Na₂GaAlSi₂O₈ (P-4, no. 81) by r2SCAN meta-GGA (remark: without LO-TO splitting) → highest-frequency Γ mode without LO–TO splitting 1043 1/cm
Na₂AuBi (Cmcm, no. 63) by HSE06 with spin-orbit coupling → HSE06+SOC band gap 0.39 eV, E_inv (HSE06, negative for inverted bands) 0.41 eV, topological energy gap from the HSE06 hybrid functional 0.00 eV
NaLiAl (Imma, no. 74) by r2SCAN meta-GGA → net magnetic moment μ 0.0 Bohr magnetons per atom
Cs₂ScInI₆ (P-3m1, no. 164) by the Bethe-Salpeter equation (on r2SCAN's bands) → BSE-calculated electron–hole binding energy of the lowest-lying spin-singlet exciton 0.910 eV, energy separation from S1 to the first bright excitonic state 116 meV, total oscillator strength of the lowest bright exciton 0.14 per nm³, first bright exciton's oscillator strength in its most strongly absorbed polarisation 0.4 per nm³, singlet–triplet exchange splitting of the lowest exciton 50.3 meV
AgCdAl₈ (P4mm, no. 99) by isotropic Eliashberg theory in r2SCAN → Tc (iso. Eliashberg, r2SCAN) 0.6 K
polonium dibromide (P2₁/c, no. 14) by r2SCAN+rVV10, with polar phonons by Feynman's polaron → electron large-polaron effective mass 0.804 m_e, large-polaron mass m_pol (holes) 1.581 m_e
Y₂MgGe₂ (P4/mbm, no. 127) by r2SCAN, from the optical spectrum → intraband plasma frequency 2.69 eV
KBa2AgO4 (I4/mmm) by r2SCAN+rVV10 → theoretical smallest valence-to-conduction band separation at the same k-point 1.97 eV
AgSnSb₃Te₃ (R3m, no. 160) by r2SCAN+rVV10 → solar absorptivity of a planar surface 21 %, −ε1/ε2 at 633 nm 0.93, spectral reflectance at 633 nm 81 %, T_vis (daylight, 10 nm thick film) 10 %, reflectivity difference ΔR between polarisations at λ = 633 nm 0 points, average interband ε2 from 800 to 2500 nm 100.8
Be₂SiP₃ (Imm2, no. 44) by r2SCAN meta-GGA → formation energy -0.3 eV/atom
PbInBr3 (R-3) by BEEF-vdW → volume 42 A^3/atom
BiBrF₂ (C2/m, no. 12) by optB86b-vdW → formation energy -1.8 eV/atom
Nb₃C₂Se₂ (R-3m, no. 166) by optB86b-vdW → formation energy -0.8 eV/atom
NaBiTi2O6 (Pc) by HSE06 hybrid DFT → theoretical smallest valence-to-conduction band separation at the same k-point 3.84 eV, theoretical band gap including spin-orbit coupling 3.69 eV [experiment: Na0.5Bi0.5TiO3 (alloy, R3c): optical gap = 3.03 eV (ceramic, direct-gap Tauc extrapolation, UV-visible Tauc plot), optical gap = 3.03 eV (ceramic, direct-gap Tauc plot, UV-visible Tauc plot)]
AlO(NO₃) (P2₁/m, no. 11) by r2SCAN+rVV10 → net magnetic moment μ 0.0 Bohr magnetons per atom
TaPtSi (Pnma, no. 62) by r2SCAN meta-GGA → net magnetic moment μ 0.0 Bohr magnetons per atom
monoclinic barium bismuthate (C2/m, no. 12) by r2SCAN+rVV10 → calculated density 7.99 g/cm³, ΔE vs. competing phases -23 meV per atom, crystal binding energy relative to isolated atoms 4.74 eV/atom [experiment: BaBiO3 (orthorhombic): density = 7.88 g/cm³]
Zn₂BeTe₃ (Imm2, no. 44) by r2SCAN meta-GGA → conduction-band density of states effective mass 1.533 m_e, smallest principal value of the conduction-band effective mass tensor 0.28 m_e, electron effective mass in the heaviest direction 0.38 m_e, energy of the next band above the CBM at the same k-point, relative to the CBM 1.96 eV, density of states effective mass of holes mdh 0.68 m_e, mh* along the lightest direction 0.216 m_e
CaPd₂Au₃ (P6/mmm, no. 191) by r2SCAN meta-GGA → formation energy -0.5 eV/atom
LiScMg2Si2 (P-4m2) by r2SCAN meta-GGA → high-frequency relative permittivity 13.06
ThCu₂P₂ (Pnma, no. 62) by r2SCAN meta-GGA → calculated density 8.18 g/cm³, ΔE vs. competing phases -93 meV per atom, crystal binding energy relative to isolated atoms 5.00 eV/atom, density of states at the Fermi level 0.09 per eV per atom
NaMg2Pd2Pt (P-3m1) by r2SCAN meta-GGA → calculated density 8.29 g/cm³, ΔE vs. competing phases 89 meV per atom, crystal binding energy relative to isolated atoms 3.58 eV/atom, density of states at the Fermi level 0.21 per eV per atom
CaZn (Cmcm, no. 63), wavelength: 555, thickness: 10 by PBEsol, for the best-conducting or the mean polarisation (remark: above a zero of ε1 at 3.63 eV that is too damped to count) → lowest plasmon energy (best-conducting or mean polarization) 10.33 eV
Na2MgIn4 (R-3m) by r2SCAN meta-GGA → volume 26 A^3/atom
ThIrBeSi₂ (I4mm, no. 107) by linear response in PBEsol → electron-phonon coupling parameter λel-ph 0.38
Cu₂GaAlSe₂S₂ (C2, no. 5) by r2SCAN meta-GGA → high-frequency relative permittivity 7.33, min. optical phonon freq. (Γ point) 67 1/cm, ω_max(Γ) with LO–TO splitting 441 1/cm, mean polar phonon frequency 235 1/cm
Na₂LiBiO₄ (P2/c, no. 13) by r2SCAN meta-GGA → shear modulus 46 GPa, E-modulus 114 GPa
K2TeCl4 (P4/mmm) by GGA-PBE → net magnetic moment μ 0.0 Bohr magnetons per atom
TiRhAs (Pnma, no. 62) by r2SCAN meta-GGA → −ε1/ε2 at 633 nm 0.00, spectral reflectance at 633 nm 55 %, T_vis (daylight, 10 nm thick film) 19 %, reflectivity difference ΔR between polarisations at λ = 633 nm 12 points, average interband ε2 from 800 to 2500 nm 37.7, spectrally averaged (700–1350 nm) volume-normalised absorption of a small nanosphere in water 3.6 μm² per μm³
CsBiSe2 (R-3m) by r2SCAN+rVV10 → pressure derivative of the average refractive index (dn/dP) 9.64 10⁻³ per GPa, largest stress-optical coefficient 69.61 per TPa, maximum acousto-optic figure of merit M2 for longitudinal waves 45.98 10⁻¹⁵ s³/kg, maximum Brillouin figure of merit n⁷p²/(ρv) 1024 10⁻⁹ m² s/kg
YGaGe (P-6m2, no. 187) by r2SCAN meta-GGA → net magnetic moment μ 0.0 Bohr magnetons per atom
Sc₂SCl₂ (P-3m1, no. 164) by r2SCAN+rVV10 → calculated density 3.11 g/cm³, ΔE vs. competing phases -20 meV per atom, crystal binding energy relative to isolated atoms 5.11 eV/atom, density of states at the Fermi level 0.41 per eV per atom